Simulation summary

an adlayer of SiH on Si-terminated IrSi(011) (axes b < a < c), 1.57 nm² cell by rev-vdW-DF2 (remark: not checked against measurements) => mean reaction energy per adsorbate for forming the adlayer from SiH₄(g) and H₂(g), at 0.6 nm⁻² -0.96 eV, mean reaction energy per adsorbate for forming the adlayer from SiH₄(g) and H₂(g), at 2.5 nm⁻² -1.27 eV, mean reaction energy per adsorbate for forming the adlayer from SiH₄(g) and H₂(g), at 5.7 nm⁻² -1.10 eV, mean reaction energy per adsorbate for forming the adlayer from SiH₄(g) and H₂(g), at 6.4 nm⁻² -1.02 eV, mean reaction energy per adsorbate for forming the adlayer from SiH₄(g) and H₂(g), at 7.6 nm⁻² -0.88 eV, mean reaction energy per adsorbate for forming the adlayer from SiH₄(g) and H₂(g), at 12.7 nm⁻² -0.48 eV
overlayer of CHC species on the ZrSi₂(021) slab terminated by Si atoms (bulk axes c < a < b), periodic surface cell of 0.92 square nanometres by rev-vdW-DF2 (remark: not checked against measurements; the surface itself rearranges) => mean reaction energy per adsorbate for forming the adlayer from CH₄(g) and H₂(g), at 9.8 nm⁻² 3.18 eV, mean reaction energy per adsorbate for forming the adlayer from CH₄(g) and H₂(g), at 12.0 nm⁻² 3.47 eV
atomic Br adlayer on Al-terminated Al₃Ti(110), periodic surface cell of 1.4 square nanometres by optB88-vdW//rev-vdW-DF2 (remark: not checked against measurements; the surface itself rearranges; at best metastable in rev-vdW-DF2; may be far too high, as forms that rebuild the surface were set aside) => mean formation energy per adsorbate at 9.3 per nm², against Br₂(g) -1.76 eV
an adlayer of atomic N on W(110), 1.14 nm² cell by r²SCAN+rVV10//rev-vdW-DF2 (remark: the surface itself rearranges) => mean formation energy per adsorbate at 14.9 per nm², against N₂(g) -1.37 eV, mean formation energy per adsorbate at 15.8 per nm², against N₂(g) -1.21 eV
overlayer of CH₃CH(CH₃)O on Si-terminated C49-TiSi₂(021) (a < c < b setting), periodic surface cell of 1.36 square nanometres by rev-vdW-DF2 (remark: not checked against measurements; a forced packing, past saturation; lies above a mixture of thinner and denser layers in rev-vdW-DF2) => average formation energy per adsorbate at a coverage of 6.6 nm⁻², relative to gas-phase CH₄, H₂O and H₂ 1.70 eV
overlayer of CN on Al-terminated RuAl(100), periodic surface cell of 1.07 square nanometres by r²SCAN+rVV10//rev-vdW-DF2 (remark: not checked against measurements) => average formation energy per adsorbate at a coverage of 0.9 nm⁻², relative to gas-phase CH₄, NH₃ and H₂ 2.41 eV, average formation energy per adsorbate at a coverage of 3.7 nm⁻², relative to gas-phase CH₄, NH₃ and H₂ 2.45 eV, average formation energy per adsorbate at a coverage of 5.6 nm⁻², relative to gas-phase CH₄, NH₃ and H₂ 2.51 eV, average formation energy per adsorbate at a coverage of 7.4 nm⁻², relative to gas-phase CH₄, NH₃ and H₂ 2.62 eV
layer of (CH₃)₃CN adsorbed on the silicon-terminated (101̄1) face of hexagonal-phase MoSi₂, periodic surface cell of 1.78 square nanometres by r²SCAN+rVV10//rev-vdW-DF2 (remark: not checked against measurements; the surface itself rearranges; may be far too high, as forms that rebuild the surface were set aside) => average formation energy per adsorbate at a coverage of 4.5 nm⁻², relative to gas-phase CH₄, NH₃ and H₂ 2.98 eV
C5H5 adsorbate layer on the ruthenium (101̄1) surface, periodic surface cell of 0.93 square nanometres by r²SCAN+rVV10//rev-vdW-DF2 (remark: not checked against measurements) => mean reaction energy per adsorbate for forming the adlayer from CH₄(g) and H₂(g), at 1.1 nm⁻² 3.70 eV, mean reaction energy per adsorbate for forming the adlayer from CH₄(g) and H₂(g), at 2.2 nm⁻² 3.90 eV, mean reaction energy per adsorbate for forming the adlayer from CH₄(g) and H₂(g), at 3.2 nm⁻² 4.13 eV
Cl adatom overlayer on N/Ti-terminated TiN(100), periodic surface cell of 1.07 square nanometres by rev-vdW-DF2 (remark: not checked against measurements) => mean formation energy per adsorbate at 0.9 per nm², against Cl₂(g) -2.54 eV, mean formation energy per adsorbate at 3.7 per nm², against Cl₂(g) -2.37 eV, mean formation energy per adsorbate at 5.6 per nm², against Cl₂(g) -2.27 eV, mean formation energy per adsorbate at 7.5 per nm², against Cl₂(g) -2.13 eV, mean formation energy per adsorbate at 9.3 per nm², against Cl₂(g) -1.96 eV, mean formation energy per adsorbate at 11.2 per nm², against Cl₂(g) -1.79 eV
(CH₃)₃CN on Mo(111), periodic surface cell of 1.55 square nanometres by RPBE//rev-vdW-DF2 (remark: not checked against measurements) => average formation energy per adsorbate at a coverage of 0.6 nm⁻², relative to gas-phase CH₄, NH₃ and H₂ 3.17 eV, average formation energy per adsorbate at a coverage of 1.3 nm⁻², relative to gas-phase CH₄, NH₃ and H₂ 3.17 eV, average formation energy per adsorbate at a coverage of 1.9 nm⁻², relative to gas-phase CH₄, NH₃ and H₂ 3.18 eV, average formation energy per adsorbate at a coverage of 2.6 nm⁻², relative to gas-phase CH₄, NH₃ and H₂ 3.35 eV, average formation energy per adsorbate at a coverage of 3.2 nm⁻², relative to gas-phase CH₄, NH₃ and H₂ 3.64 eV, average formation energy per adsorbate at a coverage of 3.9 nm⁻², relative to gas-phase CH₄, NH₃ and H₂ 4.01 eV
adlayer of Cp on Ru/Si-terminated CsCl-type RuSi(110), periodic surface cell of 0.97 square nanometres by rev-vdW-DF2 (remark: not checked against measurements) => mean reaction energy per adsorbate for forming the adlayer from CH₄(g) and H₂(g), at 1.0 nm⁻² 5.10 eV, mean reaction energy per adsorbate for forming the adlayer from CH₄(g) and H₂(g), at 2.1 nm⁻² 5.05 eV, mean reaction energy per adsorbate for forming the adlayer from CH₄(g) and H₂(g), at 3.1 nm⁻² 5.33 eV, mean reaction energy per adsorbate for forming the adlayer from CH₄(g) and H₂(g), at 4.1 nm⁻² 5.49 eV
an adlayer of acac on Co/Si-terminated CoSi2(110), 1.21 nm² cell, acac: acetylacetonate by rev-vdW-DF2 (remark: not checked against measurements) => average formation energy per adsorbate at a coverage of 0.8 nm⁻², relative to gas-phase CH₄, H₂O and H₂ 3.56 eV, average formation energy per adsorbate at a coverage of 1.6 nm⁻², relative to gas-phase CH₄, H₂O and H₂ 3.55 eV, average formation energy per adsorbate at a coverage of 2.5 nm⁻², relative to gas-phase CH₄, H₂O and H₂ 3.96 eV, average formation energy per adsorbate at a coverage of 3.3 nm⁻², relative to gas-phase CH₄, H₂O and H₂ 4.31 eV, average formation energy per adsorbate at a coverage of 4.9 nm⁻², relative to gas-phase CH₄, H₂O and H₂ 4.95 eV
overlayer of SiH₃ on Si-terminated Mo₅Si₃(110), periodic surface cell of 1.01 square nanometres by rev-vdW-DF2 (remark: not checked against measurements; at best metastable in rev-vdW-DF2; a forced packing, past saturation) => mean reaction energy per adsorbate for forming the adlayer from SiH₄(g) and H₂(g), at 9.9 nm⁻² -0.03 eV
an adlayer of atomic Br on Rh(111), 1.01 nm² cell by r²SCAN+rVV10//rev-vdW-DF2 (remark: lies above a mixture of thinner and denser layers in rev-vdW-DF2; the slab's lower magnetic state isn't used) => mean formation energy per adsorbate at 9.9 per nm², against Br₂(g) -1.57 eV
an adlayer of atomic B on Cu(111), 0.9 nm² cell by optB88-vdW//rev-vdW-DF2 (remark: lies above a mixture of thinner and denser layers in rev-vdW-DF2) => mean reaction energy per adsorbate for forming the adlayer from BH₃(g) and H₂(g), at 4.4 nm⁻² -0.10 eV, mean reaction energy per adsorbate for forming the adlayer from BH₃(g) and H₂(g), at 6.7 nm⁻² -0.41 eV, mean reaction energy per adsorbate for forming the adlayer from BH₃(g) and H₂(g), at 8.9 nm⁻² -0.46 eV, mean reaction energy per adsorbate for forming the adlayer from BH₃(g) and H₂(g), at 11.1 nm⁻² -0.53 eV, mean reaction energy per adsorbate for forming the adlayer from BH₃(g) and H₂(g), at 13.3 nm⁻² -0.62 eV, mean reaction energy per adsorbate for forming the adlayer from BH₃(g) and H₂(g), at 15.5 nm⁻² -0.61 eV
overlayer of SiCl on Si-terminated NbSi₂(101̄2), periodic surface cell of 1.53 square nanometres by RPBE//rev-vdW-DF2 (remark: not checked against measurements; the surface itself rearranges) => average formation energy per adsorbate at a coverage of 5.2 nm⁻², relative to gas-phase SiH₄, HCl and H₂ -1.05 eV, average formation energy per adsorbate at a coverage of 6.5 nm⁻², relative to gas-phase SiH₄, HCl and H₂ -0.89 eV, average formation energy per adsorbate at a coverage of 10.4 nm⁻², relative to gas-phase SiH₄, HCl and H₂ -0.35 eV